Q: What does HSE give for the (001) facet of CoHf2N2 (I4/mmm) (slab thickness = 5.8 Å) (remark: doubtful: it includes the strain energy of another functional's geometry)?
A: The surface energy σ is 1.02 J/m^2.